Simulation summary

Q: What does DD-PBE0 on HSE06 geometries give for Nb on Hf's site in monoclinic HfO2 (P21/c) (charge 0, spin 1/2, about C1 symmetry)?
A: The sum of Hf atomic spin populations is 0.04 electrons, the sum of Nb atomic spin populations is 0.77 electrons and the sum of O atomic spin populations is 0.19 electrons.